First-principles data

Crystal  Case  Method  Shortest bond from adsorbate Cl to surface Re [Å]
adsorbed Cl atom on the bare (0001) surface of rhenium  coverage of 0.95 nm⁻²  r²SCAN+rVV10  2.50